rVV10 predicts that a sheet of TaWS2Se2 in Cm (3 layers) (remark: doubtful) has an E_vac − E_F of 5.9 eV. PBEsol gives the (110) surface of AuZnGe in F-43m (10.7 Å film) an E_vac − E_F of 4.7 eV.